First-principles data

DFT-PBE run on AlGaSc2N4 (No. 160), at 9 GPa finished: electron effective mass m* = 0.38 m₀
revPBE+D3(BJ) run on InGa4P2As3 (R3m) finished: electron effective mass m* = 0.05 m₀
rev-vdW-DF2 run on SnBaS2 (No. 14) finished: electron effective mass m* = 0.73 m₀
DFT (LDA) run on As2O5 (Fdd2), +2.4% biaxial strain in the (100) plane finished: electron effective mass m* = 0.46 m₀
rev-vdW-DF2 run on TiZrBa2O6 (No. 123), at 6 GPa (remark: doubtful) finished: electron effective mass m* = 0.66 m₀
rSCAN run on Zn3S2Se (No. 156) finished: electron effective mass m* = 0.18 m₀
DFT (LDA) run on ScAl5N6 (R3), +1% biaxial strain in the (11-20) plane finished: electron effective mass m* = 0.84 m₀
DFT-PBEsol run on TaPb2LaO6 (No. 12), +1.2% biaxial strain parallel to (001) finished: electron effective mass m* = 0.35 m₀
DFT-PBE run on SnSi5C6 (No. 146), +1.6% biaxial strain parallel to (0001) finished: electron effective mass m* = 0.35 m₀
GLLB-SC run on ordered Sn0.5Si0.5O2 (No. 7), +4.5% biaxial strain parallel to (001) finished: electron effective mass m* = 0.68 m₀
DFT-PBE run on Hf2ScKO6 (No. 38) (remark: doubtful) finished: electron effective mass m* = 2.03 m₀
DFT-PBEsol run on aluminium monoselenide (AlSe), ultrathin sheet finished: electron effective mass m* = 0.34 m₀